Simulation summary

We ran r2SCAN meta-GGA on a Ge dangling bond with three O back-bonds plus an added H atom near the interface between GeO2 and Ge(001) (3.6 angstroms inside the GeO2 (amorphous) from interface 2) (remark: one site in one model; a nearby site is lower; a lower state of another sort isn't counted; a lower structure may be missing; not checked against measurements) and found that its H passivation (binding) energy vs. interstitial H at 5.0 Å depth in amorphous GeO2, E_F − E_V = 0 in Ge, positive if bound is 1.34 eV, its H binding energy, E_F at the center of the Ge band gap, reference interstitial H 5.0 Å into amorphous GeO2, positive when bound is 1.47 eV and its binding energy of H referenced to interstitial H (5.0 Å into the amorphous GeO2), Fermi energy at the CBM of Ge, positive = bound is 1.55 eV.